(110) cubic boron phosphide surface, slab thickness = 9.6 Å; DFT (PBE); VBM depth below vacuum 5.36 eV
(001) Cu1 Ti2 surface (I4/mmm, tetragonal), slab thickness = 5.3 Å; r2SCAN meta-GGA; surface energy 2.79 J/m^2
N2 S1 Ti2 (Cmc21, orthorhombic); DFT (PBE); low-frequency dielectric constant 14.9
(110) tetragonal molybdenum disilicide surface, slab thickness = 11.3 Å; vdW-DF-C09; E_vac − EF 4.18 eV; vs experiment: MoSi2 (I4/mmm): work function 4.73 eV
(110) zincblende gallium arsenide surface, slab thickness = 12.2 Å; WC+SOC; VBM depth below vacuum 4.91 eV; vs experiment: ionisation energy 5.5 eV (zinc blende, single crystal, (110) face, cleaved in UHV)
gallium (Ga) (Cmce, orthorhombic); rSCAN; mean density of states in a window of roughly ±0.2 eV centred on EF 0.196 states/eV per atom; average Fermi velocity 8.376 10⁵ m/s
Ba1 Mg1 O6 Sr1 Te1 (F-43m, cubic), v_Mg (q = 0) defect, 40 atoms per supercell, pure elements as reference; SevenNet-l3i5 (machine-learned potential); defect formation energy 7.68 eV
B1 sodium iodide; r2SCAN meta-GGA; computed bandgap 4.48 eV; vs experiment: band gap 5.8 eV
(11-20) rhombohedral sodium niobate surface (R3c, rhombohedral), slab thickness = 5.4 Å; DFT-LDA; average nearest-neighbor distance ⟨dNN⟩ 1.951 Å; slab thickness d between the centres of the outermost atoms 4.121 Å; minimum interatomic distance 1.776 Å
chromium sulfide bromide (CrSBr) (Pmmn, orthorhombic), isolated sheet, 2-layer; DFT-LDA; CBM depth below vacuum 5.51 eV
Ge5Si3 (R3m), Al substituting for Si (site 1 of 3), 1 in 12; DFT (PBEsol); substitutional energy 0.45 eV
potassium hexafluorobismuthate (KBiF6) (P42/mcm, tetragonal); HSE06@PBE (remark: doubtful); computed widest gap in the density of states around EF 5.226 eV